First-principles data

r2SCAN on r2SCAN+rVV10 geometries run on clean (110) surface of molybdenum, surface Mo atom (bonded to H and 10 Mo, and to Si of the adsorbate; 0.1 Å above the adsorbate-free surface's top heavy atom; one of 2 alike) beside reacted SiH2I2 (split into Si (on Mo), 2 × H (on Mo) and 2 × I (on Mo)), adsorption density 0.89 nm⁻² (remark: other products may be lower) finished: Bader charge of Mo (ground state) = 0.11 e, Bader charge of Mo (with the core hole, counting its charge) = -0.37 e